Simulation summary

1. P63/mmc Ti(10-11) on Pm-3m SrTiO3(100): r2SCAN+rVV10 (remark: this method failed a lab check: work of separation) work of separation 3.26 J/m²
2. trigonal La2O3(0001) covered by tetragonal K2MgH4(001): r2SCAN+rVV10 work of separation 0.312 J/m², shortest distance across 2.76 Å, interface dipole -0.692 eV